DFT results

intermetallic SrCa5Pt3Li3 in Cm, no. 8 by PET-OMat-S (machine-learned potential) => E_f -0.5 eV per atom
intermetallic BaLa2Zn3 in P4/mmm, no. 123 by HSE (remark: doubtful: it includes the strain energy of another functional's geometry) => E_f -0.3 eV per atom
Mg3SeTe2 in Cc by PET-MAD-S 1.6 (machine-learned potential) => E_f -1.2 eV per atom
intermetallic ScPd14Zn in P4/mmm, no. 123 by HSE => E_f -0.4 eV per atom
AlGaSb2O8 in Cm, no. 8 by GGA-PBEsol => E_f -1.8 eV per atom
InNbO4 (indium niobium oxide) in P2/c, no. 13 by OFR2 => E_f -2.4 eV per atom
intermetallic Cu4In3Bi in Pmm2, no. 25 by GGA-PBEsol => E_f 0.0 eV per atom
Cu2CdSiSe2Te2 in Fmm2, no. 42 by GGA-PBEsol => E_f -0.2 eV per atom
Hf3Pd2CuZn3 in P-62m by PET-OMat-S (machine-learned potential) => E_f -0.5 eV per atom
intermetallic Mo2Mn2VCo in C2/m, no. 12 by r2SCAN+rVV10 (remark: doubtful: the reference from which the result counts may be unsound) => E_f 0.1 eV per atom
CuAl2Se4 in I-42m by r2SCAN+SOC (remark: doubtful: it includes the strain energy of another functional's geometry) => E_f -0.8 eV per atom
AgZnPO4 in I-4 by WC => E_f -1.6 eV per atom